First-principles data

the RuO2(100)/Fe4N(110) interface was studied in r2SCAN+rVV10, where its interfacial work of separation equals 3.26 J m⁻² and its shortest nearest-neighbor distance across the interface equals 1.82 angstrom.
Within r2SCAN+rVV10 with HSE06 band edges, CaF2(111)/WSe2(0001) is found to have a band offset VBM(CaF2) − VBM(WSe2) of -4.45 eV and a band offset CBM(CaF2) − CBM(WSe2) of 3.62 eV.